Computed values

- HfTi₅C₄ (P3m1, no. 156): rev-vdW-DF2 (remark: doubtful: it includes the strain energy of another functional's geometry) formation energy from the elements -0.79 eV/atom
- Mo₂Re₂S₇Se (P3m1, no. 156): optB88-vdW (remark: doubtful: it includes the strain energy of another functional's geometry) formation energy from the elements -0.74 eV/atom
- BiS (P3̄m1, no. 164): MS2 (remark: doubtful: it includes the strain energy of another functional's geometry) formation energy from the elements -0.29 eV/atom
- Mo2WIr3AlGe2 (Pm): SevenNet-0 (machine-learned potential) formation energy from the elements -0.27 eV/atom
- FeCo7 (Fm-3m): PET-OMat-S (machine-learned potential) formation energy from the elements 0.01 eV/atom
- MgScPt₄Si₂ (Amm2, no. 38): optB88-vdW (remark: doubtful: it includes the strain energy of another functional's geometry) formation energy from the elements -0.93 eV/atom
- Ru2PtAl3 (Cmmm): HSE06 formation energy from the elements -1.10 eV/atom
- Hf4Si2CP (P-3m1): revTPSS formation energy from the elements -0.88 eV/atom
- Nb₄W₂Mo₃ (P3̄m1, no. 164): PET-OMAD-S (machine-learned potential) formation energy from the elements -0.08 eV/atom
- Ti2MnIr2PdAl2 (P-4m2): WC (remark: doubtful: it includes the strain energy of another functional's geometry) formation energy from the elements -0.83 eV/atom
- La₂Ag₃AlSn₄ (P4̄m2, no. 115): PBEsol formation energy from the elements -0.45 eV/atom
- AuCuS (Cmcm, no. 63): PET-OMAD-S (machine-learned potential) formation energy from the elements -0.08 eV/atom
- Fe6PtPdMn2 (P4mm): MACE-MPA-0 (machine-learned potential) formation energy from the elements 0.02 eV/atom
- CdHg3S2Te2 (R3m): r2SCAN formation energy from the elements -0.24 eV/atom
- K₃TaSe₃Te (Cmc2₁, no. 36): HSE06 formation energy from the elements -1.16 eV/atom
- In2S2Te (Immm): PET-OMat-S (machine-learned potential) formation energy from the elements -0.37 eV/atom